* Cs2S2 in #71: r2SCAN and r2SCAN+rVV10 clamped-ion dielectric permittivity ε(∞) 2.98, phonon contribution to the static permittivity 2.09, refr. index 1.73, linear birefringence 0.081, R (below Eg) 0.071, electronic polarizability 15.7 Å³ per formula unit
* Rb2PbCr2O8 in #166: HSE06 clamped-ion dielectric permittivity ε(∞) 3.44, refr. index 1.86, linear birefringence 0.192, R (below Eg) 0.090, electronic polarizability 22.4 Å³ per formula unit
* PbTi(PO4)2 in #15: HSE06 clamped-ion dielectric permittivity ε(∞) 3.52, refr. index 1.88, linear birefringence 0.059, R (below Eg) 0.093, electronic polarizability 17.5 Å³ per formula unit
* CeSiBO5 in #144: HSE06 clamped-ion dielectric permittivity ε(∞) 3.19, refr. index 1.79, linear birefringence 0.012, R (below Eg) 0.079, electronic polarizability 9.15 Å³ per formula unit
* Co3O2(BO3) ludwigite: r2SCAN+U and HSE06 clamped-ion dielectric permittivity ε(∞) 4.81, phonon contribution to the static permittivity 4.38, refr. index 2.19, linear birefringence 0.128, R (below Eg) 0.140, electronic polarizability 11.1 Å³ per formula unit
* PtRhF6 in P-1: HSE06 clamped-ion dielectric permittivity ε(∞) 3.86, refr. index 1.96, linear birefringence 0.156, R (below Eg) 0.106, electronic polarizability 11.6 Å³ per formula unit
* Pb3Cd3(BO3)4 in P63/m: r2SCAN clamped-ion dielectric permittivity ε(∞) 3.90, phonon contribution to the static permittivity 27.4, refr. index 1.97, linear birefringence 0.018, R (below Eg) 0.107, electronic polarizability 35.8 Å³ per formula unit
* Ba2Cu2ThSe5 in #12: r2SCAN and r2SCAN+rVV10 clamped-ion dielectric permittivity ε(∞) 7.09, phonon contribution to the static permittivity 6.80, refr. index 2.66, linear birefringence 0.206, R (below Eg) 0.206, electronic polarizability 42.0 Å³ per formula unit
* Sr3Gd4O9 in #146: HSE06 clamped-ion dielectric permittivity ε(∞) 3.56, refr. index 1.89, linear birefringence 0.017, R (below Eg) 0.094, electronic polarizability 29.4 Å³ per formula unit
* Ba2Nb6O15(TeO3)2 in #12: HSE06 clamped-ion dielectric permittivity ε(∞) 4.45, refr. index 2.11, linear birefringence 0.116, R (below Eg) 0.127, electronic polarizability 58.5 Å³ per formula unit
* MgGaAlTe2Se2 in C2: HSE06 clamped-ion dielectric permittivity ε(∞) 6.16, refr. index 2.48, linear birefringence 0.033, R (below Eg) 0.181, electronic polarizability 30.2 Å³ per formula unit
* Al2VO(BO3)2 in #155: HSE06 clamped-ion dielectric permittivity ε(∞) 2.57, refr. index 1.60, linear birefringence 0.105, R (below Eg) 0.054, electronic polarizability 11.8 Å³ per formula unit